| crystal | system | theory | remark | initial-state O 1s binding energy relative to the average for oxygen in the defect-free film [eV] | initial-state O 1s core-level shift (CLS) from the same atom's binding energy in the pristine structure [eV] |
|---|---|---|---|---|---|
| InGaZnO4 in a low-density amorphous state at 5.53 g/cm³ | O atom (bonded to 1 In, 1 Ga and 1 Zn; 3.21 Å from the defect) at interstitial H (charge +1; as a hydroxyl; nearest metals In at 2.6 Å, In at 2.6 Å, Zn at 2.8 Å, Ga at 3.0 Å and Ga at 3.0 Å) | r2SCAN | not checked against measurements; a learned potential made the glass; without the cell's charged background, about 0.2 eV higher per unit of positive charge; with the core hole its sign may differ | -0.14 | 0.13 |